the 2H polytype of WSe2 (P63/mmc) with rhenium replacing 12.5% of the tungsten (2.0×10²¹ dopant atoms per cm³) (bulk layered crystal, periodic array of neutral dopants, at the undoped r2SCAN+rVV10 lattice, site symmetry mm2) was studied in r2SCAN+rVV10 (remark: not checked against measurements; another form is close in energy, and other methods may prefer it), where its mean bond distance between the rhenium atom and its first neighbours equals 2.531 angstrom, its minimum nearest-neighbour distance of Re equals 2.494 angstrom, its largest first-shell Re–neighbor separation equals 2.549 angstrom, its distance of Re from the ideal lattice position equals 0.20 angstrom, its mean radius R1 of the replaced atom's first coordination shell in the dopant-free host equals 2.533 angstrom and its mean linear eigenstrain of the cell equals -0.082 %.